* monoclinic SnCdAg2STe3 [#8], zinc atom occupying a cadmium lattice site (Zn_{Cd}), 1 in 4: r2SCAN calculated largest eigenvalue gap in the neighborhood of the Fermi level 0.208 eV, calculated ε(lowest unoccupied) − ε(highest occupied) 0.142 eV
* trigonal Pt3SnS8 [#164]: rVV10 mean atomic volume 20.2 Å3/atom
* monoclinic ZrS2 [#12]: HSE06 calculated largest eigenvalue gap in the neighborhood of the Fermi level 1.789 eV, calculated ε(lowest unoccupied) − ε(highest occupied) 1.789 eV [expt.: ZrS2 (phase not stated): band gap = 1.68 eV (indirect)]
* monoclinic Ga3InAl4N8 [#8]: r2SCAN ρ_calc 4.954 g/cm³, average nearest-neighbour interatomic distance 1.916 Å, length of lattice vector a 21.43 Å, lattice parameter b 3.185 Å, c 5.530 Å, lattice angle β of the conventional cell 104.9 °
* tetragonal AlPt2MgBa [#119], palladium atom occupying a platinum lattice site (Pd_{Pt}), 1 in 10: WC DOS within ~0.4 eV of E_F 0.443 states/eV per atom
* monoclinic GeO2 (001) surface, 7.0 Å film: HSE06 EA 4.76 eV
* LaO2 [C2/m], (010) surface, 10.2 Å film: PBEsol γ_surf 1.00 J/m^2
* tetragonal Cu2O (100) surface [#96], 3.7 Å film: r2SCAN (remark: doubtful: a label or description may not fit the structure that was computed) EA 4.88 eV [expt.: Cu2O (cuprite, Pn-3m): electron affinity = 3.1 eV (300 K, approximate value)]
* monoclinic Sn4Pd2La3 [#12]: SOGGA DOS within ~0.2 eV of E_F 0.570 states/eV per atom
* tetragonal SnZr2 [#129]: MACE-MPA-0 (machine-learned potential) mean atomic volume 23.1 Å3/atom
* orthorhombic WNb2TaSe8 [#25], neutral selenium-on-tantalum antisite defect (Se_{Ta}), 48-atom cell, from the pure elements: r2SCAN+SOC (remark: doubtful: it includes the strain energy of another functional's geometry) defect formation enthalpy ΔH_f 3.79 eV
* tetragonal Al3Pt4MgCa2 [#115], neutral platinum vacancy defect (Vac_{Pt}) (site 3 of 3), 40-atom cell, from the pure elements: r2SCAN+SOC (remark: doubtful: it includes the strain energy of another functional's geometry) defect formation enthalpy ΔH_f 2.81 eV